First-principles data

1. L21 Co₂FeAl(111) on a cubic BaSe(100) substrate: r2SCAN+rVV10 shortest nearest-neighbor distance across the interface 2.51 Å, potential step due to the interface dipole 1.64 eV